Calculated properties

PBE predicts that rutile SnO2 (space group #136) has a calculated E_g^dir of 0.785 eV. Measurements on it find a band gap of 3.54 eV (rutile, 298 K, direct).
PET-OMat-S (machine-learned potential) gives CuAlSiSe4 (space group I-4) (-3% biaxial strain in the (001) plane) a wavenumber of the lowest-lying optical phonon at the Brillouin zone centre (negative if imaginary) of 74.52 cm^-1.